crystal	space group	system	theory	density of states within about 0.4 eV of the Fermi energy [states/eV per atom]
Sn₃Ge₅	Cm, monoclinic	-	LDA	0.084
Heusler ScPd₂In	-	nickel dopant on a palladium site, 1-in-16 replacement	GGA-PBEsol	0.532